First-principles data

Within LDA, the (010) surface of rubidium copper bromide RbCuBr₃ (No. 60) (film 12.2 angstroms in thickness) (remark: not the ground state) is found to have a DOS within ~0.2 eV of EF of 0.737 states/eV per atom and a largest atomic spin magnetic moment of 0.000 μ_B.

Within PBE, a (001) film of PtGa (about 8 Å thick, with In for the outermost Pt) (remark: doubtful) is found to have a DOS within ~0.2 eV of EF of 0.367 states/eV per atom.

Within LDA, an ultrathin sheet of NbSSe (No. 160) (1 layer thick) is found to have a DOS within ~0.2 eV of EF of 0.909 states/eV per atom.

The (110) surface of Ni3In2Bi2 (C2/m) (7.9 Å film) was studied in PBE, where its DOS within ~0.2 eV of EF equals 0.601 states/eV per atom.

Within r2SCAN, the (110) surface of FeCoB (Fmmm) (5.3 Å film) is found to have a DOS within ~0.2 eV of EF of 0.562 states/eV per atom, a spin polarization P close to the Fermi level of -42.37 % and a largest atomic spin magnetic moment of 2.848 μ_B.

Within PBEsol, a thin film exposing the (111) face of intermetallic PdAl₂ (thickness ≈ 14 Å, Cd substituted for the outermost Al) (remark: doubtful) is found to have a DOS within ~0.2 eV of EF of 0.455 states/eV per atom.

Within r2SCAN, the (001) surface of B19 TiPt (film 19.3 angstroms in thickness) is found to have a DOS within ~0.2 eV of EF of 0.869 states/eV per atom.

B33 ZrNi (No. 63) was studied in PW91, where its DOS within ~0.2 eV of EF equals 0.699 states/eV per atom and its Fermi velocity averaged over the Fermi surface equals 3.080 10⁵ m/s.

The (100) surface of strontium copper antimonide SrCu₂Sb₂ (No. 129) (film 9.1 angstroms in thickness) was studied in PBEsol, where its DOS within ~0.2 eV of EF equals 0.421 states/eV per atom.

Within PBEsol, the (010) surface of platinum germanide PtGe₂ (No. 58) (film 6.2 angstroms in thickness) is found to have a DOS within ~0.2 eV of EF of 0.484 states/eV per atom.

intermetallic Ru₃Co₄ (No. 12) was studied in LDA, where its DOS within ~0.2 eV of EF equals 1.331 states/eV per atom.

Within r2SCAN+rVV10, SiC (Pmma) is found to have a DOS within ~0.2 eV of EF of 0.126 states/eV per atom.

The (100) surface of Nb2AlN3 (C2/m) (9.3 Å film) was studied in PBEsol, where its DOS within ~0.2 eV of EF equals 0.349 states/eV per atom.

Within PBE+D3(BJ), an ultrathin sheet of scandium niobium selenide ScNbSe₄ (No. 10) (2-layer-thick film) is found to have a DOS within ~0.2 eV of EF of 0.172 states/eV per atom.

Within r2SCAN+rVV10, the (110) surface of intermetallic LiSc₂Pt (No. 225) (film 9.2 angstroms in thickness) is found to have a DOS within ~0.2 eV of EF of 0.993 states/eV per atom.

The (101̄0) surface of intermetallic Ag₂In₃ (No. 164) (film 12.2 angstroms in thickness) was studied in vdW-DF-cx, where its DOS within ~0.2 eV of EF equals 0.475 states/eV per atom.

Within PBE, intermetallic MnCu (No. 166) (remark: not the ground state) is found to have a DOS within ~0.2 eV of EF of 1.038 states/eV per atom, a Fermi velocity averaged over the Fermi surface of 3.265 10⁵ m/s, a spin polarization P close to the Fermi level of -31.80 % and a largest atomic spin magnetic moment of 2.577 μ_B.

The (010) surface of Ni₄GeSi (No. 31) (film 10.0 angstroms in thickness) was studied in PBEsol, where its DOS within ~0.2 eV of EF equals 0.626 states/eV per atom.

The (0001) surface of hexagonal close-packed Pb (film 11.9 angstroms in thickness) was studied in PBEsol, where its DOS within ~0.2 eV of EF equals 0.512 states/eV per atom.

Within PBE, the (010) surface of zirconium titanium silicide ZrTiSi₂ (No. 11) (film 5.5 angstroms in thickness) is found to have a DOS within ~0.2 eV of EF of 0.540 states/eV per atom.

Within LDA, the (100) surface of intermetallic Ir₄Pd (No. 12) (film 7.9 angstroms in thickness) is found to have a DOS within ~0.2 eV of EF of 1.320 states/eV per atom.

Within PBE, NaCl-type LaAs (remark: doubtful) is found to have a DOS within ~0.2 eV of EF of 0.088 states/eV per atom.

Within rev-vdW-DF2, an ultrathin sheet of Mn₂SeTe (No. 99) (3-layer-thick film) is found to have a DOS within ~0.2 eV of EF of 0.664 states/eV per atom, a spin polarization P close to the Fermi level of 45.20 % and a largest atomic spin magnetic moment of 1.573 μ_B.

intermetallic MgAl (No. 166) was studied in PBE+rVV10L, where its DOS within ~0.2 eV of EF equals 0.416 states/eV per atom and its Fermi velocity averaged over the Fermi surface equals 12.04 10⁵ m/s.